{"compound": "orthorhombic AlY₆Si₂", "space_group": "Immm, No. 71", "method": "DFT (r2SCAN)", "orbital-resolved DOS at EF for Y 4d (eV⁻¹ per Y atom)": 0.75, "orbital-resolved DOS at EF for Al 3p (eV⁻¹ per Al atom)": 0.20, "orbital-resolved DOS at EF for Si 3p (eV⁻¹ per Si atom)": 0.14}
{"compound": "tetragonal Bi₂Eu₂Sr₂O", "space_group": "I4/mmm, No. 139", "method": "r2SCAN+rVV10", "orbital-resolved DOS at EF for Sr 4d (eV⁻¹ per Sr atom)": 0.024, "orbital-resolved DOS at EF for Eu 5d (eV⁻¹ per Eu atom)": 0.043, "orbital-resolved DOS at EF for Eu 4f (eV⁻¹ per Eu atom)": 0.14, "orbital-resolved DOS at EF for Bi 6s (eV⁻¹ per Bi atom)": 0.001, "orbital-resolved DOS at EF for Bi 6p (eV⁻¹ per Bi atom)": 0.007, "orbital-resolved DOS at EF for O 2p (eV⁻¹ per O atom)": 0.013}
{"compound": "tetragonal Th₅NiSe₄", "space_group": "I4/m, No. 87", "method": "r2SCAN+rVV10", "orbital-resolved DOS at EF for Ni 3d (eV⁻¹ per Ni atom)": 0.32, "orbital-resolved DOS at EF for Th 6d (eV⁻¹ per Th atom)": 0.65, "orbital-resolved DOS at EF for Th 5f (eV⁻¹ per Th atom)": 0.37, "orbital-resolved DOS at EF for Se 4p (eV⁻¹ per Se atom)": 0.069}
{"compound": "orthorhombic PdLa₃O", "space_group": "Pnma, No. 62", "method": "DFT (r2SCAN)", "orbital-resolved DOS at EF for La 5d (eV⁻¹ per La atom)": 0.89, "orbital-resolved DOS at EF for La 4f (eV⁻¹ per La atom)": 0.094, "orbital-resolved DOS at EF for Pd 4d (eV⁻¹ per Pd atom)": 0.18, "orbital-resolved DOS at EF for O 2p (eV⁻¹ per O atom)": 0.037}
{"compound": "tetragonal Al₄GaPt₃Ca₂", "space_group": "P4̄m2, No. 115", "method": "DFT (r2SCAN)", "orbital-resolved DOS at EF for Ca 3d (eV⁻¹ per Ca atom)": 0.43, "orbital-resolved DOS at EF for Pt 5d (eV⁻¹ per Pt atom)": 0.25, "orbital-resolved DOS at EF for Ga 4s (eV⁻¹ per Ga atom)": 0.059, "orbital-resolved DOS at EF for Ga 4p (eV⁻¹ per Ga atom)": 0.28, "orbital-resolved DOS at EF for Al 3p (eV⁻¹ per Al atom)": 0.48}
{"compound": "tetragonal CuNi₂MnN", "space_group": "P4/mmm, No. 123", "method": "DFT (r2SCAN)", "orbital-resolved DOS at EF for Mn 3d (eV⁻¹ per Mn atom)": 0.14, "orbital-resolved DOS at EF for Ni 3d (eV⁻¹ per Ni atom)": 0.60, "orbital-resolved DOS at EF for Cu 3d (eV⁻¹ per Cu atom)": 0.054, "orbital-resolved DOS at EF for N 2p (eV⁻¹ per N atom)": 0.15}
{"compound": "tetragonal RhNi₃Sr₂Ge₄", "space_group": "P4̄m2, No. 115", "method": "DFT (r2SCAN)", "orbital-resolved DOS at EF for Sr 4d (eV⁻¹ per Sr atom)": 0.39, "orbital-resolved DOS at EF for Ni 3d (eV⁻¹ per Ni atom)": 0.49, "orbital-resolved DOS at EF for Rh 4d (eV⁻¹ per Rh atom)": 0.57, "orbital-resolved DOS at EF for Ge 4s (eV⁻¹ per Ge atom)": 0.033, "orbital-resolved DOS at EF for Ge 4p (eV⁻¹ per Ge atom)": 0.39}
{"compound": "tetragonal Pt₂Pd₄La₂Ge", "space_group": "I4/mmm, No. 139", "method": "DFT (r2SCAN)", "orbital-resolved DOS at EF for La 5d (eV⁻¹ per La atom)": 0.21, "orbital-resolved DOS at EF for La 4f (eV⁻¹ per La atom)": 0.047, "orbital-resolved DOS at EF for Pd 4d (eV⁻¹ per Pd atom)": 0.20, "orbital-resolved DOS at EF for Pt 5d (eV⁻¹ per Pt atom)": 0.26, "orbital-resolved DOS at EF for Ge 4s (eV⁻¹ per Ge atom)": 0.007, "orbital-resolved DOS at EF for Ge 4p (eV⁻¹ per Ge atom)": 0.52}